Simulation summary

[WC] NbW₂Mo₈ (C2/m, No. 12), (001) slab, 11.9 Å slab: work function Φ = 3.68 eV
[hybrid DFT (HSE06)] Ti₆CBi₂ (I4/mmm, No. 139), (101) slab, 4.8 Å slab (remark: doubtful): conduction band minimum below the vacuum level = 3.83 eV
[HISS+SOC] Mg₄PdBi, slab model of the (001) surface, ~10 Å thick, indexed on the ordered crystal's axes, outermost Mg replaced by Cd: work function Φ = 3.85 eV
[hybrid DFT (HSE06)] Y3Ag2Si4 (C2/m), neutral Ag vacancy, 27-atom cell, from the pure elements (remark: doubtful: it includes the strain energy of another functional's geometry): formation energy = 0.82 eV